gaseous WF3Cl3⁻, doublet, anion of: trichlorotrifluorotungsten / ωB97X-D3(BJ) / ZPVE: 0.283 eV / smallest harmonic wavenumber: 92 cm-1 / highest harmonic vibrational frequency: 681 cm-1
gaseous Rh(O)H2⁻, singlet, anion of: dihydridooxorhodium / ωB97X-D3(BJ) / ZPVE: 0.417 eV